Computed values

## Ag2CrO2 (P-3m1)
DFT-r2SCAN results
first-step weight loss due to O2 release: 2.7 %

## WAs2O7 (C2)
r2SCAN+U results
first-step weight loss due to O2 release: 3.6 %